AlTi4N3 [P63/mmc], r2SCAN structure / r2SCAN / G/A (ballistic) across (0001) 0.134 ×10¹⁵ S/m² / G/A (ballistic) across (101̄0) 0.137 ×10¹⁵ S/m² / G/A (ballistic) across (112̄0) 0.138 ×10¹⁵ S/m² / G/A (ballistic) across (101̄1) 0.138 ×10¹⁵ S/m²
Lu3Ir [Pnma], r2SCAN structure, axes c < a < b / PBEsol / G/A (ballistic) across (001) 0.289 ×10¹⁵ S/m² / G/A (ballistic) across (100) 0.267 ×10¹⁵ S/m² / G/A (ballistic) across (010) 0.275 ×10¹⁵ S/m² / G/A (ballistic) across (110) 0.270 ×10¹⁵ S/m² / G/A (ballistic) across (101) 0.271 ×10¹⁵ S/m² / G/A (ballistic) across (011) 0.285 ×10¹⁵ S/m²
Ag₈Ca₃ [Im3̄m], r2SCAN structure / HSE06 / G/A (ballistic) across (001) 0.372 ×10¹⁵ S/m² / G/A (ballistic) across (110) 0.377 ×10¹⁵ S/m² / G/A (ballistic) across (111) 0.382 ×10¹⁵ S/m²
Sc₄NCl₆ [Pbam], r2SCAN structure, axes c < a < b / HSE06 / G/A (ballistic) across (111) 0.292 ×10¹⁵ S/m²